Computed values

crystal & space group & method & energy of formation [eV/atom] \\
\hline
Al$_{2}$PbGeI$_{2}$ & P3m1 & LDA & -0.28 \\